Computed values

| crystal | functional | remark | energy of the singlet state with respect to the triplet state [kJ/mol] |
|---|---|---|---|
| gaseous Mo(N(CH3)2)Br3 | PW6B95-D3(BJ)//ωB97X-D3(BJ) | the singlet is spin-contaminated, so the true gap may be twice this | 26.3 |
| gaseous Ni(CH3)2 | PBE0-D3(BJ)//ωB97X-D3(BJ) | a ground state's spin is unsure | 6.0 |